Task: estimate the r²SCAN+rVV10 result for the etch step *NbF3 + *F → NbF4(g) (the Nb is an adatom, and takes F from the terrace) on Nb(110) with 7.3 F per nm² on its terrace (1.23 nm² cell) (remark: not checked against measurements; the open-shell product is less sure).
Answer: reaction energy (to the separated products) 3.35 eV, desorption energy of the gaseous product 3.40 eV and desorption energy of the gaseous product (from its lowest adsorbed form found) 3.66 eV

Q: What does r²SCAN+rVV10//rev-vdW-DF2 give for CH3CH(CH3)CH3_ads → CH3CH(CH2)CH3_ads + H_ads on aluminum-terminated theta-phase CuAl2(001) (remark: not checked against measurements)?
A: The reaction energy (each species adsorbed separately) is 0.40 eV.

Task: estimate the optB88-vdW//r²SCAN+rVV10 result for the reaction [C4H10O2Si]H* + Ru(EtCp)2 → [C4H10O2Si]Ru(EtCp)* + EtCpH (Ru(EtCp)2 = bis(ethylcyclopentadienyl)ruthenium) at a full inhibitor layer of butyltrihydroxysilane (bound by Si(nBu)(OH)3 + H* → SiC4H11O2* + H2O; 2.8 per nm²), less one molecule per cell, on amorphous SiO2 with 4.1 OH per 100 Å² of surface (1.45 nm² cell) (remark: not checked against measurements; one patch of a glass that a learned potential made; the separated products may be too high; the slab has a lower form).
Answer: reaction energy (from the separated reactants to the separated products) 1.48 eV

Task: estimate the rev-vdW-DF2 result for the surface reaction N2H4* → NH2NH* + H* over Rh(111) in the presence of 1.3 adsorbed acac groups per nm² (1.57 nm² cell, acac: acetylacetonate) (remark: not checked against measurements).
Answer: reaction energy (each species adsorbed separately) -0.22 eV

Q: What does r²SCAN+rVV10//rev-vdW-DF2 give for the reaction of adsorbed N(CH3)2 with adsorbed HCOOH to form adsorbed HN(CH3)2 and HCOO on Mo(321) (remark: not checked against measurements)?
A: The reaction energy (each species adsorbed separately) is -0.15 eV.

Q: What does r²SCAN+rVV10 give for the reaction BH2* → BH* + H* (decomposition of an adsorbed fragment; the group's H moves to a surface Si atom that is two bonds from its site) at two neighbouring top atoms (Si-BH2 and bare Si) on otherwise H-terminated 4H-SiC(0001) (0.98 nm² cell) (remark: not checked against measurements)?
A: The reaction energy is 0.45 eV.

Q: What does r²SCAN+rVV10//rev-vdW-DF2 give for the dissociation of adsorbed Ta(HBr)(NH)Br3 to adsorbed Ta(NH)Br3 and HBr on N-terminated ε-TaN(10-11) (remark: this method puts whole depositions too far uphill)?
A: The reaction energy (each species adsorbed separately) is -0.98 eV.

Q: What does optB88-vdW//rev-vdW-DF2 give for the reaction MoO2(NH)* → MoO(NH)* + O* on Mo/N-terminated β-Mo2N(001) (remark: this method puts whole depositions too far uphill)?
A: The reaction energy (each species adsorbed separately) is 0.19 eV.

Q: What does rev-vdW-DF2 give for the reaction tmeda* → CH3N(CH2)CH2CH2N(CH3)CH3* + H* on Co/Si-terminated CoSi(100) (tmeda: tetramethylethylenediamine) (remark: not checked against measurements)?
A: The reaction energy (each species adsorbed separately) is 0.27 eV.

Task: estimate the RPBE//rev-vdW-DF2 result for surface decomposition of HN(CH3)2* to N(CH3)2* + H* on the Si termination of TiSi2(111) in the C54 phase (remark: not checked against measurements).
Answer: reaction energy (each species adsorbed separately) 0.14 eV

Q: What does rev-vdW-DF2 give for the reaction SiH3CH2CHCH2* → CH2CHCH2* + SiH3* on Si-terminated IrSi(011) (axes b < a < c) (remark: not checked against measurements; a pose with a barely broken bond is lower)?
A: The reaction energy (each species adsorbed separately) is -1.39 eV.

Q: What does rev-vdW-DF2 give for RuH(PF3)2* dissociation into RuH(PF3)* and PF3* on Ru(0001) (remark: this method puts whole depositions too far uphill; a bond is so stretched that an adsorbate may be little more than its pieces; a ligand is bound by another atom than usual)?
A: The reaction energy (each species adsorbed separately) is -0.50 eV.

Task: estimate the optB88-vdW//rev-vdW-DF2 result for the reaction Ir(acac)3* + H* → Ir(acac)2* + Hacac* on Ir(211) (Hacac: acetylacetone (enol), acac: acetylacetonate) (remark: this method puts whole depositions too far uphill).
Answer: reaction energy (each species adsorbed separately) -2.45 eV

Q: What does RPBE//rev-vdW-DF2 give for the reaction Rh(CH3CH(CH2)CH3)F2* → Rh(CH3CH(CH2)CH3)F* + F* on Al/Rh-terminated RhAl(110) (remark: this method puts whole depositions too far uphill)?
A: The reaction energy (each species adsorbed separately) is 0.01 eV.

Task: estimate the optB88-vdW//r²SCAN+rVV10 result for the reaction [C2H5O]* + Mo(NtBu)2(NMe2)2 → NMe2* + [C2H5O]Mo(NtBu)2(NMe2) (Mo(NtBu)2(NMe2)2 = bis(tert-butylimido)bis(dimethylamido)molybdenum) at a full inhibitor layer of ethanol (bound by EtOH → C2H5O* + ½ H2; 6.7 per nm²) on pristine W(110) (1.48 nm² cell) (remark: not checked against measurements; the separated products may be too high).
Answer: reaction energy (from the separated reactants to the separated products) 1.06 eV

Q: What does optB88-vdW//rev-vdW-DF2 give for Si3H8* + I* → SiH3SiH2SiH2* + HI* on Si-terminated TaSi2(10-12) (remark: not checked against measurements; the surface itself rearranges)?
A: The reaction energy (each species adsorbed separately) is 0.78 eV.

Q: What does r²SCAN+rVV10 give for the reaction Cl* + H* → HCl(g) (recombinative desorption) at neighbouring atoms of two dimers in one row (Ge-Cl and Ge-H) on otherwise clean Si(001)-2×1, with its top three layers of Ge (2.36 nm² cell) (remark: not checked against measurements; a state with two lone dangling bonds may have a lower, spin-polarized form)?
A: The reaction energy (to the separated products) is 1.71 eV, the reaction energy (to the adsorbed products, before desorption) is 1.27 eV and the desorption energy of the gaseous product is 0.44 eV.

Q: What does rev-vdW-DF2//r²SCAN+rVV10 give for the reaction C2H2(g) → C2H2* (addition to dangling bonds; one C atom bonds to each site) at two neighbouring atoms of a step's edge (bare Si and bare Si) on 2×1-reconstructed Si(001) with unrebonded SB steps, otherwise H-terminated (4.73 nm² cell) (remark: not checked against measurements)?
A: The reaction energy (from the separated reactants to the product) is -3.32 eV.

Q: What does r²SCAN+rVV10//rev-vdW-DF2 give for the reaction Mo(C6H6)* → Mo* + C6H6* on Si-terminated hexagonal MoSi2(10-11) (remark: this method puts whole depositions too far uphill)?
A: The reaction energy (each species adsorbed separately) is 2.29 eV.

Q: What does r²SCAN+rVV10 give for the reaction Si-N + NH3 → Si-NH2 + H-N of one molecule with one Si-N bond in glassy Si2N2O (mean over 3 typical bonds) (remark: this method missed its lab check on reaction energies; a learned potential made the glass; at some sites the attacked bond doesn't fully break)?
A: The reaction energy (from the free gas and the empty glass, negative if favourable) is 1.65 eV.

Q: What does rev-vdW-DF2 give for the reaction Ti(CH3)2Cp2* → Ti(cyclo[CCHCHCHCH])(CH3)2(Cp)* + H* on Si-terminated TiSi(210) (axes b < c < a) (remark: this method puts whole depositions too far uphill)?
A: The reaction energy (each species adsorbed separately) is -0.54 eV.

Q: What does rev-vdW-DF2//r²SCAN+rVV10 give for the reaction [C3H6Cl2Si]H* + RuO4 → [C3H6Cl2Si]ORuO2(OH)* at a full inhibitor layer of trichloro(propyl)silane (bound by Si(nPr)Cl3 + H* → SiC3H7Cl2* + HCl; 2.6 per nm²), less one molecule per cell, on amorphous Si3N4 with surface densities of 4.3 NH2 and 4.3 NH per nm² (1.16 nm² cell) (remark: not checked against measurements; its edge-sharing tetrahedra may be unusually reactive; one patch of a glass that a learned potential made; the slab has a lower form)?
A: The reaction energy (from the separated reactants to the adsorbed products) is -0.75 eV.

Q: What does r²SCAN+rVV10//rev-vdW-DF2 give for the surface reaction SiH2* → SiH* + H* on the Si-terminated MnP-type RhSi(011) surface (axes b < a < c) (remark: not checked against measurements)?
A: The reaction energy (each species adsorbed separately) is 0.00 eV.

Task: estimate the rev-vdW-DF2 result for CCCH2O* + O* -> CCCHO* + OH* on Cu (111) (remark: not checked against measurements).
Answer: reaction energy (each species adsorbed separately) -0.34 eV